| Compound | Functional | Interfacial energy γ [J/m^2] |
|---|---|---|
| Si (111) with an Er3Si5 overlayer, with interfacial N | r2SCAN meta-GGA | -0.25 |